{"formula": "CoScP (0 1 0)", "sg": "Pnma, No. 62", "case": "9.3 Å film", "xc": "r²SCAN", "mean nearest-neighbour (NN) spacing [Å]": 2.354, "distance between the top and bottom atomic planes of the slab [Å]": 7.618, "min. internuclear distance [Å]": 2.137}
{"formula": "Cu₂Pt (112̄0)", "sg": "P3̄m1, No. 164", "case": "8.0 Å film", "xc": "r²SCAN", "mean nearest-neighbour (NN) spacing [Å]": 2.505, "distance between the top and bottom atomic planes of the slab [Å]": 6.712, "min. internuclear distance [Å]": 2.396}
{"formula": "BaSrZnP2", "sg": "Cmc21", "case": "(010) surface, 8.3 Å film", "xc": "HSE", "mean nearest-neighbour (NN) spacing [Å]": 2.686, "distance between the top and bottom atomic planes of the slab [Å]": 6.743, "min. internuclear distance [Å]": 2.386}
{"formula": "AlGa₃N₂P₂ (112̄0)", "sg": "R3m, No. 160", "case": "7.0 Å film", "xc": "r²SCAN", "mean nearest-neighbour (NN) spacing [Å]": 1.990, "distance between the top and bottom atomic planes of the slab [Å]": 6.327, "min. internuclear distance [Å]": 1.806}
{"formula": "Cd₅MgTe₆ (0 1 0)", "sg": "Cm, No. 8", "case": "20.6 Å film", "xc": "HSE", "mean nearest-neighbour (NN) spacing [Å]": 2.805, "distance between the top and bottom atomic planes of the slab [Å]": 18.95, "min. internuclear distance [Å]": 2.770}
{"formula": "SnPb₄Se₅ (1 0 0)", "sg": "Immm, No. 71", "case": "4.3 Å film", "xc": "r²SCAN", "mean nearest-neighbour (NN) spacing [Å]": 2.798, "distance between the top and bottom atomic planes of the slab [Å]": 2.114, "min. internuclear distance [Å]": 2.732}
{"formula": "Y₂OS₂ (0 0 1)", "sg": "P2₁/c, No. 14", "case": "10.1 Å film", "xc": "HSE", "mean nearest-neighbour (NN) spacing [Å]": 2.383, "distance between the top and bottom atomic planes of the slab [Å]": 9.646, "min. internuclear distance [Å]": 2.145}
{"formula": "Mn2Ga2Sn", "case": "(0001) film, about 15 Å thick (on the ordered crystal's own axes), with Cd for the outermost Ga", "xc": "GGA-PBEsol", "mean nearest-neighbour (NN) spacing [Å]": 2.531, "geometric thickness (center to center of the outermost atoms) [Å]": 14.16, "minimum distance d_min from a substitution site to any atom in the rest of the slab [Å]": 2.738}
{"formula": "Ti5Sn", "sg": "Cmmm", "case": "(100) surface, 4.0 Å film", "xc": "r²SCAN", "mean nearest-neighbour (NN) spacing [Å]": 2.726, "distance between the top and bottom atomic planes of the slab [Å]": 2.414, "min. internuclear distance [Å]": 2.675}
{"formula": "GaCu₂Ni₃ (112̄0)", "sg": "P3̄m1, No. 164", "case": "7.9 Å film", "xc": "r²SCAN", "mean nearest-neighbour (NN) spacing [Å]": 2.405, "distance between the top and bottom atomic planes of the slab [Å]": 6.256, "min. internuclear distance [Å]": 2.393}
{"formula": "Zn₃Au₃Ca (0001)", "sg": "P6₃/m, No. 176", "case": "4.2 Å film", "xc": "r²SCAN", "mean nearest-neighbour (NN) spacing [Å]": 2.567, "distance between the top and bottom atomic planes of the slab [Å]": 3.184, "min. internuclear distance [Å]": 2.498}
{"formula": "GaZn₂Y₃", "case": "(110)-oriented film, about 8 Å thick, with In for the outermost Ga", "xc": "GGA-PBEsol", "mean nearest-neighbour (NN) spacing [Å]": 3.002, "geometric thickness (center to center of the outermost atoms) [Å]": 5.447, "minimum distance d_min from a substitution site to any atom in the rest of the slab [Å]": 3.110}
{"formula": "HfSnS2Te2", "sg": "P2/m", "case": "sheet, 1 layer", "xc": "r2SCAN+D3(BJ)", "mean nearest-neighbour (NN) spacing [Å]": 2.661, "geometric thickness (center to center of the outermost atoms) [Å]": 3.768, "length of lattice vector a [Å]": 3.763, "unit-cell parameter b [Å]": 6.720}
{"formula": "barium metaniobate (BaNb₂O₆)", "sg": "Pbam, No. 55", "case": "(1 0 0) face, 6.1 Å film", "xc": "HSE", "mean nearest-neighbour (NN) spacing [Å]": 1.960, "distance between the top and bottom atomic planes of the slab [Å]": 5.251, "min. internuclear distance [Å]": 1.781}
{"formula": "NbTa₂CN₂ (112̄0)", "sg": "P3m1, No. 156", "case": "5.9 Å film", "xc": "r²SCAN", "mean nearest-neighbour (NN) spacing [Å]": 2.095, "distance between the top and bottom atomic planes of the slab [Å]": 4.300, "min. internuclear distance [Å]": 2.005}
{"formula": "SnMgSr (1 0 0)", "sg": "Pnma, No. 62", "case": "16.2 Å film", "xc": "r²SCAN", "mean nearest-neighbour (NN) spacing [Å]": 3.054, "distance between the top and bottom atomic planes of the slab [Å]": 15.59, "min. internuclear distance [Å]": 2.770}
{"formula": "NiAl2", "case": "(100) film, about 8 Å thick ({100} on the underlying tetragonal axes), with Ga for the outermost Al", "xc": "GGA-PBEsol", "mean nearest-neighbour (NN) spacing [Å]": 2.472, "geometric thickness (center to center of the outermost atoms) [Å]": 6.345, "minimum distance d_min from a substitution site to any atom in the rest of the slab [Å]": 2.645}
{"formula": "AuY", "case": "(100)-oriented film, about 11 Å thick, with Ag for the outermost Au", "xc": "GGA-PBEsol", "mean nearest-neighbour (NN) spacing [Å]": 2.916, "geometric thickness (center to center of the outermost atoms) [Å]": 9.464, "minimum distance d_min from a substitution site to any atom in the rest of the slab [Å]": 3.036}
{"formula": "Ir2Si", "sg": "Fm-3m", "case": "(311) surface, 11.8 Å film", "xc": "r²SCAN", "mean nearest-neighbour (NN) spacing [Å]": 2.386, "distance between the top and bottom atomic planes of the slab [Å]": 10.66, "min. internuclear distance [Å]": 2.334}
{"formula": "AlInSc₄", "case": "(112̄0)-oriented film, about 7 Å thick, with Ga for the outermost Al", "xc": "GGA-PBEsol", "mean nearest-neighbour (NN) spacing [Å]": 2.892, "geometric thickness (center to center of the outermost atoms) [Å]": 5.133, "minimum distance d_min from a substitution site to any atom in the rest of the slab [Å]": 2.702}
{"formula": "Y3PdAl3Si2", "case": "(10-10) film, about 12 Å thick (on the ordered crystal's own axes), with Lu for the outermost Y", "xc": "GGA-PBEsol", "mean nearest-neighbour (NN) spacing [Å]": 2.698, "geometric thickness (center to center of the outermost atoms) [Å]": 10.61, "minimum distance d_min from a substitution site to any atom in the rest of the slab [Å]": 2.779}
{"formula": "PrMnGe", "sg": "P4/nmm", "case": "(100) surface, 4.0 Å film", "xc": "GGA-PBEsol", "mean nearest-neighbour (NN) spacing [Å]": 2.613, "distance between the top and bottom atomic planes of the slab [Å]": 2.207, "min. internuclear distance [Å]": 2.442}
{"formula": "TiZrSr₂O₆ (1 0 0)", "sg": "I4/m, No. 87", "case": "8.4 Å film", "xc": "r²SCAN", "mean nearest-neighbour (NN) spacing [Å]": 2.050, "distance between the top and bottom atomic planes of the slab [Å]": 7.696, "min. internuclear distance [Å]": 1.766}
{"formula": "Zn₂PdNb (1 1 0)", "sg": "P4/mmm, No. 123", "case": "6.1 Å film", "xc": "r²SCAN", "mean nearest-neighbour (NN) spacing [Å]": 2.598, "distance between the top and bottom atomic planes of the slab [Å]": 4.303, "min. internuclear distance [Å]": 2.532}